r²SCAN predicts that an O atom (bonded to 2 In, 1 Ga and 1 Zn; to 1 In, 1 Ga and 1 Zn without the defect; 2.84 Å from the defect) at interstitial H (charge -1; as H on metal; nearest metals In at 1.7 Å, Ga at 3.1 Å, Ga at 3.5 Å, Zn at 3.7 Å and Ga at 3.7 Å) in low-density a-InGaZnO4 model with ρ = 5.24 g·cm⁻³ (remark: such values missed their lab check; a learned potential made the glass; usually not the lowest form at this charge) has a ¹⁷O quadrupolar coupling constant C_Q of -2.81 MHz and an electric field gradient asymmetry parameter of 0.71.